Calculated properties

PtLa2 in No. 140 by PET-OMat-S (machine-learned potential) → elastic stiffness coefficient c44 6.77 GPa, Voigt-Reuss-Hill Poisson ratio ν_VRH 0.382, longitudinal acoustic velocity (polycrystalline average) 2.870 km/s, polycrystalline transverse sound velocity 1.254 km/s, Debye temperature from elastic constants 136.9 K
GaBa2O3Br in No. 129 by MACE-MPA-0+D3(BJ) (machine-learned potential) → elastic stiffness coefficient c44 24.02 GPa, Voigt-Reuss-Hill Poisson ratio ν_VRH 0.237, longitudinal acoustic velocity (polycrystalline average) 3.701 km/s, polycrystalline transverse sound velocity 2.172 km/s, Debye temperature from elastic constants 269.1 K